Computed values

## spinel MgGa2O4 (Fd-3m), neutral Ga vacancy, 28-atom cell, from the pure elements
PBE results
ΔEf: 8.84 eV

## MgZnSiO4 (Imma), neutral Mg vacancy, 28-atom cell, from the pure elements
MACE-MPA-0 (machine-learned potential) results
ΔEf: 7.23 eV

## C₄SiSn₃ (P-43m, cubic), Si_{Sn}⁰ center, 32-atom host supercell, chemical potentials taken from the elemental phases
MACE-MPA-0 (machine-learned potential) results
ΔEf: -1.38 eV

## MoFe2B4 (Immm), neutral B vacancy (5-fold site), 35-atom cell, from the pure elements
PBEsol results
ΔEf: 0.93 eV

## Al₂LaO₆Y (R32, rhombohedral), Y_{La}⁰ center, 40-atom host supercell, chemical potentials taken from the elemental phases
PBE results
remark: doubtful: it includes the strain energy of another functional's geometry
ΔEf: -0.39 eV

## Al₂As₅Ga₃ (R3m, rhombohedral), V_{As}⁰ center (site 3 of 5), 40-atom host supercell, chemical potentials taken from the elemental phases
PBE results
ΔEf: 2.99 eV

## O₅SbTa (Pm, monoclinic), Sb_{Ta}⁰ center, 28-atom host supercell, chemical potentials taken from the elemental phases
PBEsol results
remark: doubtful
ΔEf: 5.84 eV

## KS (P-62m), neutral S vacancy (site 2 of 2), 36-atom cell, S-rich
PBEsol results
remark: doubtful: it includes the strain energy of another functional's geometry
ΔEf: 1.12 eV

## fluorite-type Al₂Pt, V_{Pt}⁰ center, Pt-rich environment, 48 atoms per supercell
LDA results
remark: doubtful: it includes the strain energy of another functional's geometry
ΔEf: 3.86 eV

## marcasite-type FeSe₂ (Pnnm, orthorhombic), V_{Fe}⁰ center, Se-rich environment, 24 atoms per supercell
MACE-MPA-0 (machine-learned potential) results
ΔEf: 0.20 eV

## BaSn₃ (P6₃/mmc, hexagonal), Nᵢ⁰ center, Sn-rich environment, 24 atoms per supercell
LAK results
remark: doubtful: it includes the strain energy of another functional's geometry
ΔEf: 1.49 eV

## Al₄AsP₃ (P-4m2, tetragonal), V_{As}⁰ center, (001) biaxial strain ε = +1.5%, 32-atom cell, relative to the pure elements
r2SCAN results
remark: doubtful: it includes the strain energy of another functional's geometry
ΔEf: 4.77 eV

## LiMnNbO₄ (P4₃22, tetragonal), V_{Li}⁰ center, 28-atom host supercell, chemical potentials taken from the elemental phases
PBE results
ΔEf: 2.76 eV

## GaInS₂ (R3m, rhombohedral), Ga_{In}⁰ center, 28-atom host supercell, chemical potentials taken from the elemental phases
PBE+D3 results
remark: doubtful: it includes the strain energy of another functional's geometry
ΔEf: -0.45 eV

## HfMgO₈Ta₂ (C2, monoclinic), V_{Ta}⁰ center (site 1 of 2), 24-atom host supercell, chemical potentials taken from the elemental phases
PBE results
ΔEf: 16.07 eV

## GeHfSi₃Ti (C2, monoclinic), Bᵢ⁰ center, 36-atom host supercell, chemical potentials taken from the elemental phases
PET-OMat-S (machine-learned potential) results
ΔEf: 0.97 eV

## CdHgSSe (P3m1, trigonal), Se_{Hg}⁰ center, 36-atom host supercell, chemical potentials taken from the elemental phases
PET-MAD-S 1.6+D3(BJ) (machine-learned potential) results
ΔEf: 1.91 eV

## Ge₃N₄O₂Si (P1, triclinic), Oᵢ⁰ center, 30-atom host supercell, chemical potentials taken from the elemental phases
PBEsol results
ΔEf: 0.80 eV

## Cd₈S₇Se (Cmmm, orthorhombic), V_{Cd}⁰ center (site 4 of 4), 32-atom host supercell, chemical potentials taken from the elemental phases
LDA results
remark: doubtful: it includes the strain energy of another functional's geometry
ΔEf: 2.62 eV

## MgO₂Zn (P3m1, trigonal), Hᵢ⁰ center, (0001) biaxial strain ε = -1.5%, 36-atom cell, relative to the pure elements
PBE+D3(BJ) results
remark: doubtful: it includes the strain energy of another functional's geometry
ΔEf: 1.81 eV

## C₃GeSi₄ (P6₃mc, hexagonal), V_{Si}⁰ center (site 1 of 2), 32-atom host supercell, chemical potentials taken from the elemental phases
PBEsol results
ΔEf: 4.03 eV

## HfTi3O8 (Pm), neutral O vacancy (site 5 of 8), 24-atom cell, from the pure elements
MACE-MPA-0 (machine-learned potential) results
remark: doubtful
ΔEf: 5.88 eV

## BrClNa₆O₂ (Fm-3m, cubic), V_{Br}⁰ center, 40-atom host supercell, chemical potentials taken from the elemental phases
PBE results
remark: doubtful: it includes the strain energy of another functional's geometry
ΔEf: 4.35 eV

## S₂Zr, V_{Zr}⁰ center in a sheet, S-rich environment, 36 atoms per supercell
SevenNet-0+D3(BJ) (machine-learned potential) results
ΔEf: 2.03 eV

## C₂MnV (P-6m2, hexagonal), v_{V}⁰ center, 36-atom host supercell, chemical potentials taken from the elemental phases
PBEsol results
ΔEf: 4.65 eV

## Ge₃Si (C2/m, monoclinic), Geᵢ⁰ center, biaxially strained by +1% in the (11-20) plane, supercell of 32 atoms, silicon-rich
MACE-MPA-0 (machine-learned potential) results
ΔEf: 2.47 eV

## Mo₃N₄V (P-3m1, trigonal), Mo_{V}⁰ center, 32-atom host supercell, chemical potentials taken from the elemental phases
PET-OMat-S (machine-learned potential) results
ΔEf: 1.42 eV

## AlAs₃Ba₃ (Cmce, orthorhombic), Cuᵢ⁰ center, 28-atom host supercell, chemical potentials taken from the elemental phases
PBEsol results
ΔEf: 1.00 eV

## PbSnTe₂ (P4/nmm, tetragonal), V_{Pb}⁰ center, 32-atom host supercell, chemical potentials taken from the elemental phases
r2SCAN results
remark: doubtful: it includes the strain energy of another functional's geometry
ΔEf: 1.23 eV

## C₆Hf₃Nb₂Ta (P-3m1, trigonal), V_{Hf}⁰ center (site 2 of 2), 36-atom host supercell, chemical potentials taken from the elemental phases
SevenNet-0 (machine-learned potential) results
ΔEf: 5.73 eV

## C₅Nb₂Ta₃ (R-3m, rhombohedral), V_{Ta}⁰ center (site 2 of 2), 40-atom host supercell, chemical potentials taken from the elemental phases
SevenNet-l3i5 (machine-learned potential) results
ΔEf: 4.27 eV

## hexagonal ReB2 (P63/mmc), neutral Re vacancy, 24-atom cell, Re-rich
PBEsol results
ΔEf: 6.06 eV